When an O atom (bonded to 1 In and 3 Ga at 1.95 to 2.26 Å) in amorphous indium gallium zinc oxide with an atomic ratio of In:Ga:Zn = 3:1:2 (no defects, quench #2) is calculated with HSE06 on r2SCAN geometries (remark: such values missed their lab check; a learned potential made the glass), the electric quadrupole coupling constant C_Q of the O-17 nucleus is 1.77 MHz. When an O atom (neighbours Ga at 1.82 Å (which has 4 O), Zn at 1.95 Å (4 O), In at 2.09 Å (3 O); 2.6 Å from the defect) at an O vacancy (charge 0; the missing O was bonded to 1 In and 3 Zn; nearest metals In at 1.4 Å, Zn at 1.7 Å, Zn at 2.1 Å, Zn at 2.4 Å and Ga at 3.7 Å) in InGaZnO4 (amorphous, quench rate = 270 K/ps) is calculated with LAK on r2SCAN geometries (remark: such values missed their lab check; a learned potential made the glass; the sign means little, as η is near 1), the electric quadrupole coupling constant C_Q of the O-17 nucleus is -5.10 MHz and the electric-field-gradient (EFG) asymmetry η is 0.92. When an O atom (bonded to 1 Ga and 3 Zn; 3.46 Å from the defect) at an O vacancy (charge 0; the missing O was bonded to 1 In, 2 Ga and 1 Zn; nearest metals In at 1.4 Å, Ga at 1.8 Å, Zn at 2.5 Å, Ga at 2.5 Å and Ga at 3.5 Å) in amorphous indium gallium zinc oxide with an atomic ratio of In:Ga:Zn = 1:2:1 is calculated with LAK on r2SCAN geometries (remark: such values missed their lab check; a learned potential made the glass), the electric quadrupole coupling constant C_Q of the O-17 nucleus is -2.15 MHz. When an O atom (bonded to 2 In and 1 Zn; 3.33 Å from the defect) at an O vacancy holding one H (charge +1; as H on metal; the missing O was bonded to 1 In, 1 Ga and 2 Zn; nearest metals In at 1.9 Å, Zn at 2.0 Å, Zn at 2.1 Å, Ga at 2.2 Å and Ga at 3.6 Å) in amorphous indium gallium zinc oxide with an atomic ratio of In:Ga:Zn = 2:1:1 is calculated with LAK on r2SCAN geometries (remark: such values missed their lab check; a learned potential made the glass), the electric quadrupole coupling constant C_Q of the O-17 nucleus is 4.22 MHz. When an O atom (bonded to 1 In and 3 Zn; 3.73 Å from the defect) at interstitial H (charge +1; as a hydroxyl; nearest metals In at 2.5 Å, Zn at 2.5 Å, Zn at 2.5 Å, Zn at 2.7 Å and In at 2.8 Å) in amorphous In-Ga-Zn oxide (In:Ga:Zn = 1:1:4) is calculated with HSE06 on r2SCAN geometries (remark: such values missed their lab check; a learned potential made the glass; includes a lasting rearrangement of the glass), the electric quadrupole coupling constant C_Q of the O-17 nucleus is 3.06 MHz. We ran r2SCAN meta-GGA on an O atom (bonded to 3 In; to 3 In and 1 Ga without the defect; 3.03 Å from the defect) at an O vacancy (charge +2; the missing O was bonded to 3 In; nearest metals In at 2.6 Å, In at 2.6 Å, In at 2.7 Å, In at 3.1 Å and In at 3.5 Å) in amorphous indium gallium zinc oxide with an atomic ratio of In:Ga:Zn = 3:1:1 (remark: such values missed their lab check; a learned potential made the glass) and found that its electric quadrupole coupling constant C_Q of the O-17 nucleus is 4.16 MHz and its electric-field-gradient (EFG) asymmetry η is 0.43. We ran r2SCAN meta-GGA on an O atom (bonded to 2 Ga and 1 Zn; 2.37 Å from the defect) at interstitial H (charge +1; as a hydroxyl; nearest metals Ga at 2.5 Å, In at 2.7 Å, Ga at 2.8 Å, Zn at 2.8 Å and In at 2.9 Å) in amorphous indium gallium zinc oxide with an atomic ratio of In:Ga:Zn = 2:2:1 (remark: such values missed their lab check; a learned potential made the glass) and found that its electric quadrupole coupling constant C_Q of the O-17 nucleus is 5.00 MHz and its electric-field-gradient (EFG) asymmetry η is 0.40. When an O atom (bonded to 3 Ga; 2.76 Å from the defect) at an O vacancy holding two H (charge +2; as one H on metal and a hydroxyl; the missing O was bonded to 4 Ga; nearest metals Ga at 1.8 Å, Ga at 2.1 Å, Ga at 2.2 Å, Ga at 2.4 Å and Ga at 3.3 Å) in Ga2O3 in the amorphous phase is calculated with r2SCAN meta-GGA (remark: such values missed their lab check; a learned potential made the glass), the electric quadrupole coupling constant C_Q of the O-17 nucleus is 6.77 MHz and the electric-field-gradient (EFG) asymmetry η is 0.26. When an O atom (bonded to 3 In; to 3 In and 1 Zn without the defect; 2.69 Å from the defect) at interstitial H (charge -1; as H on metal; nearest metals Zn at 1.6 Å, In at 1.9 Å, In at 2.4 Å, In at 3.1 Å and In at 3.2 Å) in amorphous indium gallium zinc oxide with an atomic ratio of In:Ga:Zn = 4:2:3 is calculated with LAK on r2SCAN geometries (remark: such values missed their lab check; a learned potential made the glass; usually not the lowest form at this charge; includes a lasting rearrangement of the glass; the sign means little, as η is near 1), the electric quadrupole coupling constant C_Q of the O-17 nucleus is -3.46 MHz. When an O atom (bonded to 3 In and 1 Zn; 3.09 Å from the defect) at interstitial H (charge -1; as a hydroxyl; nearest metals Zn at 2.5 Å, In at 2.6 Å, In at 2.7 Å, In at 3.4 Å and In at 3.6 Å) in amorphous indium gallium zinc oxide with an atomic ratio of In:Ga:Zn = 10:1:1 is calculated with HSE06 on r2SCAN geometries (remark: such values missed their lab check; a learned potential made the glass; it may ionize in a larger cell; metals trap two of the electrons, and in HSE06 such forms are almost never as stable as charge +1; includes a lasting rearrangement of the glass), the electric quadrupole coupling constant C_Q of the O-17 nucleus is -2.99 MHz. When an O atom (bonded to 3 In and 1 Zn; 2.18 Å from the defect) at interstitial H (charge -1; as a hydroxyl; nearest metals Zn at 2.6 Å, In at 2.7 Å, In at 2.8 Å, Zn at 2.9 Å and In at 3.1 Å) in amorphous ternary oxide containing indium and zinc in a mole ratio of 2 to 1 is calculated with HSE06 on r2SCAN geometries (remark: such values missed their lab check; a learned potential made the glass; it may ionize in a larger cell; metals trap two of the electrons, and in HSE06 such forms are almost never as stable as charge +1), the electric quadrupole coupling constant C_Q of the O-17 nucleus is 4.13 MHz. When an O atom (bonded to 3 In and 1 Zn; 3.89 Å from the defect) at interstitial H (charge +1; as a hydroxyl; nearest metals Ga at 2.6 Å, In at 2.6 Å, Ga at 2.7 Å, In at 2.8 Å and In at 3.0 Å) in amorphous In-Ga-Zn oxide (In:Ga:Zn = 2:3:1) is calculated with HSE06 on r2SCAN geometries (remark: such values missed their lab check; a learned potential made the glass), the electric quadrupole coupling constant C_Q of the O-17 nucleus is 1.96 MHz. When an O atom (bonded to 1 Ga and 2 Zn; to 1 Ga and 3 Zn without the defect; 2.60 Å from the defect) at interstitial H (charge +1; as a hydroxyl; nearest metals Zn at 2.4 Å, Zn at 2.5 Å, Zn at 2.6 Å, Zn at 2.8 Å and Zn at 2.9 Å) in amorphous indium gallium zinc oxide with an atomic ratio of In:Ga:Zn = 1:3:6 is calculated with HSE06 on r2SCAN geometries (remark: such values missed their lab check; a learned potential made the glass; includes a lasting rearrangement of the glass), the electric quadrupole coupling constant C_Q of the O-17 nucleus is 5.44 MHz. We ran HSE06 on r2SCAN geometries on an O atom (bonded to 1 In and 3 Zn at 1.96 to 2.21 Å) in amorphous indium gallium zinc oxide with an atomic ratio of In:Ga:Zn = 2:1:2 (no defects, quench #4) (remark: such values missed their lab check; a learned potential made the glass; the sign means little, as η is near 1) and found that its electric quadrupole coupling constant C_Q of the O-17 nucleus is -3.58 MHz. When an O atom (bonded to 2 In, 1 Ga and 1 Zn; 3.53 Å from the defect) at an O vacancy holding one H (charge -1; as H on metal; the missing O was bonded to 2 In and 2 Ga; nearest metals Ga at 2.0 Å, In at 2.1 Å, In at 2.2 Å, Ga at 2.2 Å and In at 3.5 Å) in amorphous In-Ga-Zn oxide (In:Ga:Zn = 3:2:1) is calculated with HSE06 on r2SCAN geometries (remark: such values missed their lab check; a learned potential made the glass; metals trap two of the electrons, and in HSE06 such forms are almost never as stable as charge +1; the sign means little, as η is near 1), the electric quadrupole coupling constant C_Q of the O-17 nucleus is -2.42 MHz. When an O atom (bonded to 1 In, 1 Ga and 1 Zn; 3.61 Å from the defect) at interstitial H (charge +1; as a hydroxyl; nearest metals Zn at 2.3 Å, In at 2.3 Å, Zn at 2.4 Å, Ga at 2.7 Å and Zn at 3.0 Å) in amorphous indium gallium zinc oxide with an atomic ratio of In:Ga:Zn = 2:1:3 is calculated with r2SCAN meta-GGA (remark: such values missed their lab check; a learned potential made the glass), the electric quadrupole coupling constant C_Q of the O-17 nucleus is 4.25 MHz and the electric-field-gradient (EFG) asymmetry η is 0.56.